DFT results

Q: What does HSE06 on r2SCAN+rVV10 geometries give for layered hexagonal (held flat) AlN with Ca on 16.7% of the cation sites and Ti on 16.7% of the cation sites (clamped to the wurtzite phase's (0001) plane at -3% biaxial strain, one quasi-random Al32Ca8Ti8N48 cell) (remark: not checked against measurements)?
A: The top of the valence band relative to that in the wurtzite film after aligning at the anion sites is 0.08 eV and the conduction band minimum relative to that of the wurtzite film, aligned at the anions is -0.40 eV.

Task: estimate the HSE06 on r2SCAN+rVV10 geometries result for vacancy-compensated Hf-doped AlN in the layered hexagonal phase, kept flat, with 6.25% Hf and 2.08% vacancies per cation site (epitaxial constraint: wurtzite-phase (0001), biaxial strain +2%, single quasirandom configuration, Al₄₄Hf₃N₄₈) (remark: not checked against measurements).
Answer: top of the valence band relative to that in the wurtzite film after aligning at the anion sites 0.14 eV and conduction band minimum relative to that of the wurtzite film, aligned at the anions 0.31 eV